Simulation summary

AMSET without the carriers' screening of phonons (r2SCAN's bands fitted to HSE06's, with spin-orbit coupling) predicts that MgHgCd2Te4 in I-42m has a fraction of electron scattering due to polar phonons in the pure crystal at 600 K of 97 %, an n-type power factor anisotropy at 600 K (AMSET, best-axis peak over worst-axis value at the same doping) of 1.1, a (S²σ)_max along the best-performing axis (n-type, T = 600 K, AMSET) of 3.6 μW/(cm K²), an AMSET n-type conductivity at 600 K for n = 10¹⁹ cm⁻³ of 182 S/cm and an AMSET-calculated mobility at 600 K for an electron concentration of 10¹⁹ cm⁻³ of 113 cm2/V·s. DD-r2SCANH with spin-orbit coupling gives huntite-type yttrium gallium borate an Eg^dir − Eg (DD-r2SCANH) of 0.28 eV. r2SCAN predicts that Y4SbSe3 in R-3m has a ΔHf of -1.85 eV per atom. HSE06 gives AgNb3O8 in Ibam a computed band gap of 3.04 eV. r2SCAN gives La2InTe in R-3m an orientationally averaged coefficient of linear thermal expansion αL at 300 K from fully quasiharmonic r²SCAN calculations of 11.4 ×10⁻⁶ K⁻¹ and a degree of cancellation of the positive thermal expansivity contribution by negative-γ phonon modes at T = 300 K (r2SCAN meta-GGA) of 5 %. r2SCAN+rVV10 predicts that LiTlSe in P4/nmm has a ΔHf of -0.89 eV per atom. r2SCAN+DMFT at 600 K with no U on the anions gives MgMnSe2 in R-3m an α(633 nm) from DMFT of 0.0 per μm and a 633 nm optical reflectivity within DMFT of 19 %. r2SCAN predicts that YGe3 in Cmcm has a principal plasma energy ratio ħω_p,mid/ħω_p,max of 0.96, a solar absorptivity of a planar surface of 34 %, a daylight transmittance at a film thickness of 10 nm of 26 %, a −Re(ε)/Im(ε) at a wavelength of 250 nm of 0.46, a reflectance at 250 nm of 52 % and a reflectance difference between polarizations at 250 nm of 9 points. r2SCAN+rVV10 gives GaAl4Sb5 in R3m (temperature: 300) a lattice thermal conductivity along the most conductive direction at 300 K (BTE, r2SCAN) of 41.99 W/m-K, an average lattice thermal conductivity κL at 300 K without isotope scattering (Boltzmann transport equation, r2SCAN) of 38.58 W/m-K, a 4ph scattering rate Γ_4ph normalised by the total rate for heat-carrying modes at 300 K (BTE with r2SCAN force constants) of 17.6 %, a r2SCAN BTE mean free path Λ50 at 50% thermal conductivity accumulation at 300 K of 465.9 nm, a r2SCAN phonon thermal conductivity in the a direction at 300 K from Boltzmann transport theory of 41.99 W/m-K and a κph(300 K) parallel to b from the Peierls–Boltzmann equation at the r²SCAN level of 41.99 W/m-K. strained cells' levels (r2SCAN, without spin-orbit coupling) gives Sr2Sn in Pnma a conduction-band deformation potential of 2.3 eV. r2SCAN+D4 gives PtS2 in R-3m a bulk elastic modulus of 46 GPa. G₀W₀@r2SCAN (with r2SCAN's spin-orbit coupling added) predicts that CaSiTeO6 in P312 has a smallest direct bandgap in single-shot GW (G₀W₀) with spin–orbit effects of 6.90 eV and a computed minimum direct gap minus fundamental gap from G0W0 with spin-orbit coupling of 0.29 eV. r2SCAN gives a (21-30)-oriented NiAs-type PtPb surface an E_vac − EF of 4.29 eV. r2SCAN predicts that Li6Si2O7 (hexalithium disilicate) in P-421m has a ΔHf of -2.61 eV per atom. r2SCAN predicts that a (321)-oriented alpha-caesium chloride surface in Pm-3m has a surface energy σ of 0.19 J m⁻². r2SCAN gives Li2ZnSiO4 (lithium zinc orthosilicate) in Pmn21 a volume of 10.1 Å3/atom.